{"compound": "SiHF3", "space_group": "Cmc2_1, #36", "method": "HSE06", "calculated least direct gap [eV]": 10.13}
{"compound": "Tb6Ba10O15I8", "space_group": "P2/m, #10", "method": "r2SCAN+rVV10", "remark": "4f levels left out", "calculated least direct gap [eV]": 3.64}
{"compound": "Cu2Li4Te3", "space_group": "I4/mmm, #139", "method": "HSE06", "calculated least direct gap [eV]": 2.56}
{"compound": "ScKO2", "space_group": "Fd-3m, #227", "method": "HSE06", "calculated least direct gap [eV]": 4.48}
{"compound": "TiAlKO4", "space_group": "P6_3, #173", "method": "HSE06", "calculated least direct gap [eV]": 6.08}
{"compound": "CoCuKO3", "space_group": "C2/c, #15", "method": "r²SCAN", "calculated least direct gap [eV]": 0.71}
{"compound": "NdFeO3", "space_group": "Pnma", "method": "HSE06", "remark": "4f levels left out", "calculated least direct gap [eV]": 3.62, "observed": "optical gap 2.06 eV (orthorhombic)"}
{"compound": "LuLiO2", "space_group": "I4_1/amd, #141", "method": "HSE06", "calculated least direct gap [eV]": 5.75, "density [g/cm³]": 7.40}